First-principles data

Calculations on a neutral Ge vacancy defect (next to 1 Ge, 1 Si and 2 Sn) in ordered Sn$_{0.3}$Ge$_{0.3}$Si$_{0.4}$ (space group #8) (supercell size: 30 atoms) with HSE06 yield a calculated gap between filled and empty levels of 0.000 eV.

With r2SCAN, we obtain for YBiSe (space group P4/nmm) a volume of 27.1 Å³ per atom.